PdIBr [P4₁2₁2] by r²SCAN → density 5.59 g/cm³, energy above competing phases -3 meV/atom, cohesive energy 2.59 eV/atom
FeSbO₄ [P2₁/c] by r2SCAN+U → density 6.01 g/cm³, energy above competing phases -81 meV/atom; vs observed: FeSbO4 (rutile, P42/mnm): density = 6 g/cm³ (powder)
BeGaBO₄ [I4̄] by r²SCAN → density 4.26 g/cm³, cohesive energy 5.89 eV/atom
Zn₇NiO₈ [R3m] by r2SCAN+U → density 5.67 g/cm³, energy above competing phases 54 meV/atom